DFT results

| formula | symmetry | functional | result |
|---|---|---|---|
| CoTcTi2 | #225 | r2SCAN meta-GGA | max. atomic moment 1.00 μ_B; magnetic polarization J 0.00 T; absolute value of the spin polarization at EF 0.00 %; min(E_non-FM) − EFM -27 meV per magnetic atom |
| AlYZn11 | #44 | r2SCAN meta-GGA | E_f -0.22 eV atom⁻¹ |